{"compound": "LaSbO4", "space_group": "C2/c", "system": "(001) surface, 10.2 Å film", "method": "HSE", "electron affinity [eV]": 2.89}
{"compound": "monoclinic AlNbO4", "space_group": "C2/m", "system": "(110) surface, 10.7 Å film", "method": "SCAN", "electron affinity [eV]": 3.50}